At the LAK on r²SCAN geometries level, Nb_Ga-doped α-Ga2O3 (R-3c) at 3.12% Ga-site occupancy (1.3×10^21 cm^-3) (neutral dopants on a regular lattice, r2SCAN cell of the dopant-free crystal, SOC off) (remark: not checked against measurements) shows a mean energy of the lowest minority-spin Nb d level in the conduction band (above the valence band edge) of 5.79 eV, a bottom of the lowest minority-spin Nb d level in the conduction band (above the valence band edge) of 5.71 eV, a top of the lowest minority-spin Nb d level in the conduction band (above the valence band edge) of 5.98 eV, a filling of the lowest minority-spin Nb d level in the conduction band of 0.0 % and a share on Nb of the lowest minority-spin Nb d level in the conduction band of 72 %.